Calculated properties

[r²SCAN with HSE06's shift] glassy Sb₀.₄₄P₀.₀₅Te₀.₂₄Se₀.₂₇ (remark: a learned potential made the glass): index of refraction at 1550 nm = 4.369
[r²SCAN with HSE06's shift] glassy Ge₀.₄₂Te₀.₂₈S₀.₃ (remark: a learned potential made the glass): index of refraction at 1550 nm = 3.399
[r²SCAN with HSE06's shift] glassy As₀.₂₆Te₀.₂₉Se₀.₄₅ (remark: a learned potential made the glass): index of refraction at 1550 nm = 3.485
[r²SCAN with HSE06's shift] glassy Ge₀.₃₂As₀.₁₁Te₀.₅₇ (remark: a learned potential made the glass): index of refraction at 1550 nm = 4.370
[r²SCAN with HSE06's shift] amorphous Ge33Te38Se29 (remark: a learned potential made the glass): index of refraction at 1550 nm = 3.400
[r²SCAN with HSE06's shift] glassy Ge₀.₂₂Sb₀.₀₅Te₀.₄₉Se₀.₂₄ (remark: a learned potential made the glass): index of refraction at 1550 nm = 3.696
[r²SCAN with HSE06's shift] glassy As₀.₃Sb₀.₂₇Se₀.₄₃ (remark: a learned potential made the glass): index of refraction at 1550 nm = 3.607
[r²SCAN with HSE06's shift] glassy Ge₀.₁₄Sb₀.₁₆Te₀.₆₃Se₀.₀₇ (remark: a learned potential made the glass): index of refraction at 1550 nm = 4.599
[r²SCAN with HSE06's shift] glassy Ge₀.₄₆Sb₀.₁₆Te₀.₃₈ (remark: a learned potential made the glass): index of refraction at 1550 nm = 5.114
[r²SCAN with HSE06's shift] glassy Si₀.₃₅Se₀.₆₅ (remark: a learned potential made the glass): index of refraction at 1550 nm = 2.153
[r²SCAN with HSE06's shift] amorphous Si23Ge19Se58 (remark: a learned potential made the glass): index of refraction at 1550 nm = 2.575
[r²SCAN with HSE06's shift] amorphous Ge34As21Se45 (remark: a learned potential made the glass): index of refraction at 1550 nm = 3.060
[r²SCAN with HSE06's shift] glassy As₀.₃₅Se₀.₆₅ (remark: a learned potential made the glass): index of refraction at 1550 nm = 2.746
[r²SCAN with HSE06's shift] amorphous Ge33Te50Se17 (remark: a learned potential made the glass): index of refraction at 1550 nm = 3.886
[r²SCAN with HSE06's shift] glassy As₀.₁₃Sb₀.₃₁Se₀.₅₆ (remark: a learned potential made the glass): index of refraction at 1550 nm = 3.323
[r²SCAN with HSE06's shift] glassy Ge₀.₂₄Sb₀.₃₈Se₀.₃₈ (remark: a learned potential made the glass): index of refraction at 1550 nm = 4.429
[r²SCAN with HSE06's shift] glassy Ga₀.₁₂As₀.₃₃Te₀.₂₄Se₀.₃₁ (remark: a learned potential made the glass): index of refraction at 1550 nm = 3.695
[r²SCAN with HSE06's shift] amorphous Si6Se73S21 (remark: a learned potential made the glass): index of refraction at 1550 nm = 2.473
[r²SCAN with HSE06's shift] glassy Ge₀.₁₆As₀.₁₉Sb₀.₂₂Te₀.₄₃ (remark: a learned potential made the glass): index of refraction at 1550 nm = 4.906
[r²SCAN with HSE06's shift] glassy As₀.₂₃Te₀.₄₁Se₀.₃₆ (remark: a learned potential made the glass): index of refraction at 1550 nm = 3.857
[r²SCAN with HSE06's shift] glassy Ge₀.₁₄Sb₀.₂₃Se₀.₆₃ (remark: a learned potential made the glass): index of refraction at 1550 nm = 2.836
[r²SCAN with HSE06's shift] amorphous Ge46S22Se19Te13 (remark: a learned potential made the glass): index of refraction at 1550 nm = 3.499
[r²SCAN with HSE06's shift] glassy Ag–Ga–Se (25 at.% Ag, 25 at.% Ga and 50 at.% Se) (remark: a learned potential made the glass): index of refraction at 1550 nm = 2.731
[r²SCAN with HSE06's shift] glassy Ge₀.₂₅Sb₀.₃₂Te₀.₁₃S₀.₃ (remark: a learned potential made the glass): index of refraction at 1550 nm = 4.316